Crystal, Space group, System, Theory, Remark, "Mo 3d ΔBE (initial state, defective minus perfect crystal, 2-atom average at 4.2 Å from the defect center) [eV]", "Sulfur 2p initial-state core-level shift (CLS) in binding energy with respect to the pristine crystal, for the one atom with the lower value among 2 inequivalent types 4.5 Å from the center of the defect [eV]", "S 2p BE shift vs. defect-free bulk in the initial-state approximation (single atom 4.5 Å from the defect centre, higher-valued of 2 environments at this distance) [eV]"
2H-molybdenum(IV) sulfide, P6₃/mmc, "complex of substitutional rhenium on the molybdenum site and substitutional chlorine on the sulfur site, 2H phase, at the experimental lattice parameters, q = 0", DFT-r2SCAN, "such values missed their lab check, which had only other elements", -0.04, -0.01, 0.07